Simulation summary

Task: estimate the ωB97M-V//PBE0-D3(BJ) result for the gas-phase reaction Cr(CO)5(CNMe) → Cr(CO)4(CNMe) + CO (CNMe: methyl isocyanide) (remark: this method missed its lab check).
Answer: Gibbs free energy change of the reaction at 500 K and 1 bar 75 kJ/mol and Gibbs free energy change of the reaction at 700 K and 1 bar 40 kJ/mol

Q: What does ωB97M-V//PBE0-D3(BJ) give for the gas-phase reaction Cu(nacnac)(PF3) → Cu(nacnac) + PF3 (nacnac: N,N'-dimethyl-2,4-pentanediiminato) (remark: this method missed its lab check)?
A: The Gibbs free energy change of the reaction at 500 K and 1 bar is 30 kJ/mol and the Gibbs free energy change of the reaction at 700 K and 1 bar is -5 kJ/mol.